Simulation summary

At the PBEsol level, the band of the rock of CH3 bonded to N (mixed with the antisymmetric N-C stretch of CH3 bonded to N; the 4th highest in wavenumber of 4 such; one mode per cell) at the reacting site after the step N-H* + SiMe3(NMe2) → N-SiMe2(NMe2)* + CH4 on β-Si3N4(0001) with 6.0 NH2 and 6.0 NH per nm² (1.5 nm² cell) (remark: not checked against measurements; the product may have lower forms) shows an IR band intensity per simulation cell (electric field along the surface normal) of 0.1 km/mol.

At the PBEsol level, the band of the umbrella of CH3 bonded to N (4 modes per cell) at the reacting site after the step O-SiMe3* + SiH(NMe2)3 → O-SiH(NMe2)2* + SiMe3(NMe2) (earlier: SiMe3(NMe2) binds at O-H and loses NMe2 as HNMe2) on α-cristobalite SiO2(101) with 4.9 single silanols per nm² (1.6 nm² cell) (remark: not checked against measurements; the product may have lower forms; rough, from few k-points) shows an infrared band strength per cell, summed over the two in-plane axes of 11 km/mol.